[r2SCAN meta-GGA] F at the Σ17 (530)[001] symmetric tilt grain boundary in bcc W, one solute atom per 0.88 nm² (remark: not checked against measurements; a lower, rearranged form isn't counted): free-surface segregation energy, ΔE_seg^FS, relative to substitutional solute in bulk W, with the solute where cleavage leaves it (negative = segregation favored) = -6.12 eV